Simulation summary

r2SCAN run on CaY2Ni4Ga2 (space group No. 12) finished: atomic volume = 18 Å^3/atom